Computed values

crystal, space group, functional, cohesive energy missed by the RPA [eV per atom]
SiB2CS2, P3m1, derived from diffusion Monte Carlo on cohesion (with LDA's fixed nodes) and from the RPA on formation and cohesion (on r2SCAN's orbitals), 0.34
Si3B22C4, P1, derived from diffusion Monte Carlo on cohesion (with LDA's fixed nodes) and from the RPA on formation and cohesion (on r2SCAN's orbitals), 0.41